Simulation summary

hexagonal HfTe (P6$_{3}$mc) by GGA-PBEsol -> total energy with respect to the P$\bar{6}$m2 structure 544.3 meV atom⁻¹
ZrSe (P63mc) by r2SCAN meta-GGA -> total energy with respect to the P$\bar{6}$m2 structure 575.7 meV atom⁻¹
hexagonal zirconium monotelluride (ZrTe) (P6$_{3}$mc) by DFT-LDA -> total energy with respect to the P$\bar{6}$m2 structure 634.6 meV atom⁻¹
HfS (I41md) by HSE06 hybrid DFT (remark: doubtful: it includes the strain energy of another functional's geometry) -> total energy with respect to the P$\bar{6}$m2 structure 25.36 meV atom⁻¹
trigonal MgZnO$_{2}$ (P3m1) by AM05 -> total energy with respect to the P$\bar{6}$m2 structure -10.20 meV atom⁻¹